Calculated properties

r2SCAN+D4 predicts that Hg$_{2}$SO$_{3}$F$_{2}$ (Pm, #6) has a volume of 18.0 Å3/atom. r2SCAN meta-GGA predicts that Cs2Au (Cmcm) has a volume of 69.7 Å3/atom.